Computed values

Calculations on GaZn$_2$Hf (F222) with RPA@r²SCAN (remark: doubtful: the cell and its end members may not have kept one structure) yield a ΔH$_{mix}$ relative to HfGa$_3$ (I4/mmm) and HfZn$_3$ (I4/mmm) of 73.00 meV/atom.